DFT results

CrAsSe (Pca21), spins parallel by r2SCAN => highest spin moment of any atom 3.167 μ_B
InZnPd4Sc2 (R-3m, no. 166) by r2SCAN => DOS near EF (about ±0.2 eV) 0.507 states/eV per atom
Pd9Co2Mn (P4/mmm, no. 123) by TM => DOS near EF (about ±0.4 eV) 1.121 states/eV per atom, degree of spin polarisation around EF -45.40 %, highest spin moment of any atom 3.883 μ_B
Pd4Zn3Al (I4/mmm) by MACE-MPA-0 (machine-learned potential) (remark: doubtful: it relaxed to a cell whose proportions differ from the given one's by over 8%) => mean atomic volume 14 Å³/atom
Ni9MoAs2 (P4/mmm, no. 123) by MACE-MPA-0 (machine-learned potential) => lowest Γ-point phonon frequency excluding acoustic modes (imaginary reported as negative) 64.83 cm^-1
C7H5P (Pc, no. 7), at 1.5 GPa by rVV10 (remark: doubtful: the cell isn't fully relaxed) => mean atomic volume 11 Å³/atom
Al3Ga4As7 (R3, no. 146), at 4 GPa by HSE06 => calculated lowest direct bandgap 2.397 eV, hole conductivity effective mass (directional harmonic mean) 0.205 m₀
Hf2CoNiSi2Ge2 (Pm), Pm order with 50% unlike pairs by r2SCAN => DOS near EF (about ±0.4 eV) 0.359 states/eV per atom, relative energy vs. the Pm ordering with 75% heteroatomic pairs 3.487 meV per atom
ZnAg2IrSc4 (R-3m, no. 166), at 8 GPa by HSE06 => mean atomic volume 18 Å³/atom
TiHf2SiO8 (P2/m, no. 10), at 3 GPa by MS-B86bl => hole conductivity effective mass (directional harmonic mean) 1.891 m₀
TiCoRhSi (Cmmm), at 10 GPa by vdW-DF-cx => DOS near EF (about ±0.4 eV) 0.641 states/eV per atom
Ti2FeCo (P4/mmm), on the lattice of Ti2FeIr by rSCAN (remark: doubtful) => total magnetic moment per atom 0.3 μB/atom
2H-GeC by PBEsol => lattice parameter a 3.217 Å, c lattice constant 5.295 Å, density ρ 5.922 g/cc, mean nearest-neighbour distance 1.972 Å, shortest C–neighbor distance in the first coordination shell 1.972 Å, maximum distance from C to its first-shell neighbors 1.984 Å
MgGaB4 (Immm) by MACE-MPA-0 (machine-learned potential) (remark: without LO-TO splitting) => highest Γ-point phonon frequency 699 cm^-1
PdFe6 (C2/m) by r2SCAN => DOS near EF (about ±0.2 eV) 0.554 states/eV per atom, degree of spin polarisation around EF -54.93 %, highest spin moment of any atom 2.914 μ_B
Sr2HgSn (P4/mmm), P4/mmm order with 33% unlike pairs by r2SCAN => mean atomic volume 32 Å³/atom